First-principles data

| Compound | System | Theory | Remark | Segregation energy at the most favorable segregation site, referenced to the lowest-energy bulk Ru site (negative means segregation is favorable) [eV] |
|---|---|---|---|---|
| N at the (10-13)[1-210] symmetric tilt grain boundary in hcp Ru | 1.5 solute atoms per nm² | r²SCAN | this method missed its lab check | -1.35 |